crystal & symmetry & system & method & remark & E$_{vac}$ − E$_{F}$ [eV] \\
\hline
SrMgGe$_{3}$ & Cmcm, no. 63 & (001) surface, 6.1 Å thin film & HSEsol & doubtful & 4.0 \\
MgZrPtAg & F-43m & (110) surface, 4.6 Å film & GGA-PBEsol & - & 4.2 \\
molybdenum monophosphide & - & thin (110)-oriented layer, around 8 angstroms thick, outermost phosphorus swapped out for arsenic & HSE12 & - & 4.5 \\
Nb$_{6}$Mo$_{5}$Rh & Immm, no. 71 & (001) surface, 20.3 Å thin film & r²SCAN & - & 4.6 \\
In2BiTe & Cmcm & (001) surface, 15.3 Å film & HSE06 & - & 4.4 \\
Hf$_{3}$AuCu$_{2}$Zn$_{3}$ & P$\bar{6}$2m, no. 189 & (10$\bar{1}$0) surface, 12.0 Å thin film & LDA & - & 4.1 \\
BaCd & - & thin (110)-oriented layer, with a thickness of about 9 Å & LDA & - & 2.8 \\
Ti$_{5}$WRu$_{6}$ & Immm, no. 71 & (001) surface, 6.5 Å thin film & r²SCAN & - & 4.6 \\
elemental rhodium & - & thin (001)-oriented layer, with a thickness of about 9 Å & r²SCAN & - & 5.1 \\
Zr$_{2}$AuAl$_{2}$ & P4/mbm, no. 127 & (100) surface, 19.7 Å thin film & r²SCAN & - & 3.8 \\
Zr$_{4}$NbN$_{4}$ & I4/m, no. 87 & (100) surface, 7.1 Å thin film & r²SCAN & - & 2.4 \\
Zr$_{5}$Fe$_{4}$Rh & P4/mmm, no. 123 & (110) surface, 6.7 Å thin film & GGA-PBEsol & - & 4.1 \\